First-principles data

r²SCAN gives Bi₃Os₂ReO₁₁(100) [Pnnn] a specific surface energy of 1.00 J/m².
r2SCAN+rVV10 gives Cs₂RbAsTe₃(331) [C2/c] (remark: perhaps lowered by a distortion) a specific surface energy of 0.31 J/m².
r²SCAN predicts that Pd₃Si₂(10-1) [P2₁/m] has a specific surface energy of 1.29 J/m².
r²SCAN predicts that Pt₅P₅HS₅Cl₂(510) [Cc] has a specific surface energy of 0.81 J/m².
r²SCAN gives WGe₂(103) [I4/mmm] a specific surface energy of 1.77 J/m².
r2SCAN+rVV10 gives CdZnSb₄(110) [P4₁] a specific surface energy of 0.57 J/m².
r²SCAN predicts that Sc₂WC₂N(20-23) [P6₃/mmc] has a specific surface energy of 2.20 J/m².
r²SCAN predicts that Li₁₄Mg₄Cd₂ZnSi₇Te₂₈(001) [I-4] (remark: may be polar) has a specific surface energy of 0.49 J/m².
r²SCAN gives HfTaP₂(110) [Imm2] a specific surface energy of 1.93 J/m².
r²SCAN gives VSi₂(112) [Ccce] a specific surface energy of 2.10 J/m².
r²SCAN gives ZrMoN₂(011) [Pnma] a specific surface energy of 2.14 J/m².
r²SCAN gives HgGe₅Si₂SbAs(10-12) [P3m1] (remark: perhaps lowered by a distortion) a specific surface energy of 0.82 J/m².
r2SCAN+rVV10 gives Na₂SbBr₅(110) [C2] a specific surface energy of 0.18 J/m².
r²SCAN gives NbNi(110) [Fd-3m] (without spin polarization) a specific surface energy of 2.50 J/m².
r²SCAN gives Sc₂HfB₆(10-13) [P6/mmm] a specific surface energy of 2.70 J/m².
r²SCAN predicts that the (110) surface of Cr3SiB4 [Pmmm] has a specific surface energy of 2.04 J/m².